When a Ti atom (bonded to 4 F, and to N of the surface) of intact adsorbed TiF4 on bare TiN(100) (coverage 0.86 per nm²) is calculated with PBEsol ΔSCF on r²SCAN+rVV10 geometries (remark: its lab check passed, but had no case like this; its calibration, in a metal, may not carry over; less sure for a transition metal in a compound), the core-level Ti 2p3/2 binding energy (from the Fermi level, calibrated to one measured line) is 455.41 eV.